r2SCAN+rVV10 run on Li2BaS2 [I4/mmm] finished: density = 3.57 g/cm³, energy above competing phases = 14 meV/atom, cohesive energy = 4.20 eV/atom
r2SCAN run on La4InO3 [P63/mmc] finished: density = 7.08 g/cm³, energy above competing phases = 154 meV/atom, cohesive energy = 5.69 eV/atom, states at Fermi level = 0.42 per eV per atom
r2SCAN+rVV10 run on BaPtP2O7 [C2/c] finished: density = 5.40 g/cm³, energy above competing phases = 59 meV/atom, cohesive energy = 5.53 eV/atom
rev-vdW-DF2 run on Ta3N [Immm] finished: density = 15.73 g/cm³, energy above competing phases = 114 meV/atom, states at Fermi level = 0.81 per eV per atom
r2SCAN run on Ti2Os4ZnSi [R-3m] finished: density = 14.28 g/cm³, energy above competing phases = 113 meV/atom, cohesive energy = 6.41 eV/atom, states at Fermi level = 0.46 per eV per atom
PBEsol run on Hf3BeB5 [P-62m] finished: density = 10.91 g/cm³, energy above competing phases = -16 meV/atom, states at Fermi level = 0.18 per eV per atom
r2SCAN run on BeAl2C2 [I-42d] finished: density = 2.90 g/cm³, energy above competing phases = -6 meV/atom, cohesive energy = 5.49 eV/atom
r2SCAN run on alumina [C2/m] finished: density = 2.58 g/cm³, cohesive energy = 6.38 eV/atom [observed: Al2O3 (corundum, R-3c): cohesive energy 731 kcal/mol; Al2O3 (hexagonal, R-3c): density 3970 kg/m³, or 3.97 g/cm³]
r2SCAN+rVV10 run on Ca2Ti3O8 [Cmmm] finished: density = 4.00 g/cm³, energy above competing phases = 83 meV/atom, cohesive energy = 6.63 eV/atom
r2SCAN+U run on Nd2Cu2O5 [Pbam] finished: density = 7.48 g/cm³
r2SCAN run on LiCaTiTaO6 [P-1] finished: density = 5.62 g/cm³, cohesive energy = 6.50 eV/atom
r2SCAN run on LiCa4Tl3 [R-3m] finished: density = 5.65 g/cm³, energy above competing phases = -2 meV/atom, cohesive energy = 2.47 eV/atom, states at Fermi level = 0.39 per eV per atom
r2SCAN run on Mg2HgCdS4 [I-42m] finished: density = 4.23 g/cm³, energy above competing phases = 26 meV/atom, cohesive energy = 3.16 eV/atom
r2SCAN run on LiBeSiAsSe2 [C2221] finished: density = 3.78 g/cm³, energy above competing phases = 61 meV/atom, cohesive energy = 3.72 eV/atom
r2SCAN+rVV10 run on Sb2Te2Se [P-3m1] finished: density = 6.09 g/cm³, energy above competing phases = -9 meV/atom, cohesive energy = 2.83 eV/atom
r2SCAN run on TaMo3 [Imma] finished: density = 12.05 g/cm³, energy above competing phases = 1 meV/atom, cohesive energy = 6.35 eV/atom, states at Fermi level = 0.40 per eV per atom